Computed values

When La4N3S (R-3m) is calculated with DFT-HSE06, the net magnetization is 0.00 μB/atom.
When Dy4GeSe3 (I4/mmm) is calculated with DFT-r2SCAN (remark: 4f moments left out), the net magnetization is 0.00 μB/atom.
When PbCd3Zn8Te12 (P1) is calculated with HSEsol, the net magnetization is 0.00 μB/atom.
When DyNi2Si2 (I4/mmm) is calculated with DFT-r2SCAN (remark: 4f moments left out), the net magnetization is 0.00 μB/atom.
When RbAu(SeO4)2 (C2/m) is calculated with optB86b-vdW, the net magnetization is 0.00 μB/atom.
When Cu2HgSiSeS3 (Cm) is calculated with DFT-HSE06, the net magnetization is 0.00 μB/atom.
We ran r2SCAN+rVV10 on Sc3CO2 (Immm) and found that its net magnetization is 0.00 μB/atom.
When LiHf7N8 (Fm-3m) is calculated with DFT-r2SCAN, the net magnetization is 0.00 μB/atom.
When Sc5PS4 (Immm) is calculated with DFT-r2SCAN, the net magnetization is 0.00 μB/atom.
When α-arsenic(II) sulfide is calculated with r2SCAN+rVV10, the net magnetization is 0.00 μB/atom.
When Ta2NbTe6 (C2/m) is calculated with r2SCAN+rVV10, the net magnetization is 0.00 μB/atom.
We ran DFT-r2SCAN on Ta4SiTe4 (Pbam) and found that its net magnetization is 0.00 μB/atom.
When Ag2ZnSnSeS3 (Cm) is calculated with DFT-r2SCAN, the net magnetization is 0.00 μB/atom.
We ran DFT-r2SCAN on La12Y11BiO24(O2)12 (Cm) and found that its net magnetization is 0.00 μB/atom.
When Ba2NbO(PO4)2F (P1) is calculated with DFT-r2SCAN, the net magnetization is 0.00 μB/atom.
When BaY2Si2O7F2 (P-1) is calculated with DFT-r2SCAN, the net magnetization is 0.00 μB/atom.
We ran DFT-r2SCAN on Ti2CuN (P63/mmc) and found that its net magnetization is 0.00 μB/atom.
We ran r2SCAN+rVV10 on HoAuTeS (P3m1) (remark: 4f moments left out) and found that its net magnetization is 0.00 μB/atom.
We ran DFT-r2SCAN on DyPd5Ge (P4/mmm) (remark: 4f moments left out) and found that its net magnetization is 0.00 μB/atom.
We ran DFT-r2SCAN on HgGaAlO4 (Imma) and found that its net magnetization is 0.00 μB/atom.
We ran r2SCAN+U+rVV10 on hexagonal strontium nickelate and found that its net magnetization is 0.00 μB/atom.
When LaMgH5 (Cmcm) is calculated with DFT-r2SCAN, the net magnetization is 0.00 μB/atom.
When HgZn4S5 (R3m) is calculated with r2SCAN+rVV10, the net magnetization is 0.00 μB/atom.
We ran r2SCAN+rVV10 on Ba2La2O5 (Pnma) and found that its net magnetization is 0.00 μB/atom.